## zirconium nitride (ZrN) in Fm-3m, S_i migration, at the highest saddle point of the 3D migration path, S with 4 N and 4 Zr neighbors and host N off-site, while at the energy minimum S displaces one N and sits on its site
DFT (r2SCAN) results
shortest S-N interatomic distance: 2.24 Å
shortest S-Zr interatomic distance: 2.27 Å
S–vacancy distance (vacancy on the nearest ideal N site): 1.34 Å
S hop length: 1.71 Å